First-principles data

chlorinated α-Al2O3(0001) surface with 5.1 nm⁻² terminal Cl and 5.1 nm⁻² bridging OH, surface Al atom (bonded to 3 O, and to N of the adsorbate; 2.2 Å below the adsorbate-free surface's top heavy atom) beside the adsorbed product of the step O-H* + SiH(NMe2)3 → O-SiH(NMe2)2* + HNMe2, coverage 0.73 per nm²; HSE06 ΔSCF on r²SCAN+rVV10 geometries (remark: its lab check passed, but had no case like this; its calibration, in a metal, may not carry over; the product may have lower forms); core-level Al 2p3/2 binding energy (from the vacuum level of the adsorbate-free surface, calibrated to one measured line) 81.27 eV
AlN(0001) with 0.75 F per top-layer Al atom, surface Al atom (bonded to 3 N, and to Br of the adsorbate; 1.7 Å below the adsorbate-free surface's top heavy atom) beside reacted HBr (split into Br (on Al) and H (on F)), coverage 1.00 per nm²; HSE06 ΔSCF on r²SCAN+rVV10 geometries (remark: its lab check passed, but had no case like this; the slab has an unscreened polarization field; the slab's own field lowers the top's lines by roughly 0.55 eV against the substrate's; its calibration, in a metal, may not carry over; other products may be lower); core-level Al 2p3/2 binding energy (from the vacuum level of the adsorbate-free surface, calibrated to one measured line) 80.32 eV
amorphous Si2N2O with 1.7 NH2, 3.4 OH and 3.4 NH per nm², Al atom (bonded to 3 Cl, and to O of the surface) of intact adsorbed AlCl3, coverage 0.85 per nm²; PBEsol ΔSCF on r²SCAN+rVV10 geometries (remark: its lab check passed, but had no case like this; one small patch, and a learned potential made the glass; the surface is metastable, as it has a lower form; its calibration, in a metal, may not carry over; a bond of the surface opens); core-level Al 2p3/2 binding energy (from the vacuum level of the adsorbate-free surface, calibrated to one measured line) 78.80 eV
bare (111)-oriented aluminum surface, surface Al atom (bonded to 9 Al, and to Ga of the adsorbate; level with the adsorbate-free surface's top heavy atom; one of 3 alike) beside the adsorbed product of the step GaMe3 → GaMe2* + Me*, coverage 0.91 per nm²; PBEsol ΔSCF on r²SCAN+rVV10 geometries (remark: its lab check passed, but had no case like this; the product may have lower forms); core-level Al 2p3/2 binding energy (from the Fermi level, calibrated to one measured line) 72.67 eV; core-level Al 2p3/2 binding-energy shift (relative to the substrate's own line) 0.03 eV
TiSi2(001) (Strukturbericht C54, clean surface), Al atom (in C2H6Al; bonded to 2 C, and to 2 Si and 2 Ti of the surface) of reacted AlHMe2 (split into C2H6Al (on Si and Ti) and H (on Si and Ti)), coverage 0.64 per nm²; r²SCAN ΔSCF on r²SCAN+rVV10 geometries (remark: its lab check passed, but had no case like this; the thin slab distorts; the surface is metastable, as it has a lower form; its calibration, in a metal, may not carry over; other products may be lower); core-level Al 2p3/2 binding energy (from the Fermi level, calibrated to one measured line) 72.61 eV
clean anatase-TiO2(101) slab, Al atom (bonded to 3 C, and to O of the surface) of intact adsorbed AlEt3, coverage 0.86 per nm²; HSE06 ΔSCF on r²SCAN+rVV10 geometries (remark: its lab check passed, but had no case like this; its calibration, in a metal, may not carry over; at best metastable, as a reacted form is lower); core-level Al 2p3/2 binding energy (from the vacuum level of the adsorbate-free surface, calibrated to one measured line) 77.50 eV
hydroxylated (0001) surface of wurtzite ZnO with 5.6 bridging OH groups per nm², Al atom (bonded to 3 Cl, and to 2 O of the surface) of intact adsorbed AlCl3, coverage 0.92 per nm²; HSE06 ΔSCF on r²SCAN+rVV10 geometries (remark: its lab check passed, but had no case like this; the slab has an unscreened polarization field; partly dissociated, with a bond stretched by over 18%; the slab's own field lowers the top's lines by roughly 0.2 eV against the substrate's; its calibration, in a metal, may not carry over; at best metastable, as a reacted form is lower; a bond of the surface opens); core-level Al 2p3/2 binding energy (from the vacuum level of the adsorbate-free surface, calibrated to one measured line) 77.84 eV
bare Si(111), with adatoms and rest atoms (2×2), Al atom (in C2H6Al; bonded to 2 C, and to 2 Si of the surface) of reacted AlMe3 (split into C2H6Al (on Si) and CH3 (on Si)), coverage 0.65 per nm²; PBEsol ΔSCF on r²SCAN+rVV10 geometries (remark: its lab check passed, but had no case like this; the real surface's full reconstruction is left out; its calibration, in a metal, may not carry over; other products may be lower); core-level Al 2p3/2 binding energy (from the vacuum level of the adsorbate-free surface, calibrated to one measured line) 76.91 eV